Simulation summary

[DFT (r2SCAN)] hexagonal RbAmO2 (P63/mmc, #194): interband ε2 (0.5 eV) = 0.03, interband ε2 (0.75 eV) = 0.90, interband ε2 (1 eV) = 5.6, interband ε2 (1.25 eV) = 0.76, interband ε2 (1.5 eV) = 0.57, interband ε2 (2 eV) = 0.98
[DFT (r2SCAN)] orthorhombic YMo2SiC (Cmcm, #63): field gradient Vzz (Y) = 0.91 ×10²¹ V/m², field gradient's asymmetry (Y) = 0.69, field gradient Vzz (Mo) = 9.25 ×10²¹ V/m², field gradient's asymmetry (Mo) = 0.65, quadrupole coupling size (Mo) = 4.92 MHz, highest NQR line (Mo) = 1.38 MHz